Task: estimate the r2SCAN+D3(BJ) result for PtAgBr6 (space group C2/m, No. 12).
Answer: formation energy -0.49 eV per atom

Q: What does r2SCAN give for MgZr3As (space group Pm-3m)?
A: The calculated band gap is 0.00 eV.